Simulation summary

r²SCAN+rVV10 predicts that rhombohedral NaScO₂(101̄4) grown on K2NiF4-type Ba₂ZrS₄(001) has a work of separation of 0.505 J/m², a shortest distance across of 2.62 Å and an interface dipole of -0.212 eV.
r²SCAN+rVV10 with HSE06 band edges predicts that anti-K2NiF4-type Ca₄P₂O(001)/rhombohedral BaTiF₆(101̄0) has a valence offset (film less substrate) of 5.65 eV and a conduction offset (film less substrate) of 1.05 eV.
r²SCAN+rVV10 gives cubic SrMg(111) grown on α-W(111) a work of separation of 2.70 J/m², a shortest distance across of 2.67 Å and a contact potential of -1.28 eV.
r²SCAN+rVV10 predicts that trigonal SnS₂(0001) grown on hexagonal ZnO(0001)A has a work of separation of 0.757 J/m², a shortest distance across of 1.59 Å and an interface dipole of 0.653 eV.